{"compound": "hydrogenation of the surface acac ligand to Hacac* by NH3*, leaving NH2*, on Ru(10-11)", "system": "Hacac: acetylacetone (enol), acac: acetylacetonate", "method": "optB88-vdW//rev-vdW-DF2", "remark": "not checked against measurements", "surface reaction energy ΔE, each adsorbate in its own cell [eV]": 0.37}
{"compound": "surface reaction SiH3SiH2SiH2_ads → SiH2SiH2_ads + SiH3_ads on CoSi2(111), Si termination", "method": "r2SCAN+rVV10//rev-vdW-DF2", "remark": "not checked against measurements; a pose with a barely broken bond is lower; a bond is so stretched that an adsorbate may be little more than its pieces", "surface reaction energy ΔE, each adsorbate in its own cell [eV]": -1.75}
{"compound": "reaction Co(tmeda)(C2H5)Cl* → Co(tmeda)(C2H4)Cl* + H* on Al/Co-terminated CoAl(110)", "system": "tmeda: tetramethylethylenediamine", "method": "RPBE//rev-vdW-DF2", "remark": "this method puts whole depositions too far uphill; the program warned about an electronic state; a pose with a barely broken bond is lower", "surface reaction energy ΔE, each adsorbate in its own cell [eV]": -0.91}
{"compound": "surface dissociation step CH3CH* + * → CH2CH* + H* on Al/Ir-terminated IrAl(110)", "method": "rev-vdW-DF2", "remark": "not checked against measurements", "surface reaction energy ΔE, each adsorbate in its own cell [eV]": -0.47}